Formula, Case, Functional, Remark, Shortest bond length between an Hf atom of the adsorbate and an Mo atom of the surface [Å], Shortest bond length between an Hf atom of the adsorbate and an N atom of the surface [Å], Largest Δr(Hf–C) upon adsorption [Å]
Hf(MeCp)2Me(OMe) adsorbed on bare β-Mo2N(001), "coverage 0.69 per nm², intact", r2SCAN+rVV10, "partly dissociated, with a bond stretched by over 18%; the surface is metastable, as it has a lower form", 2.91, 2.37, 1.754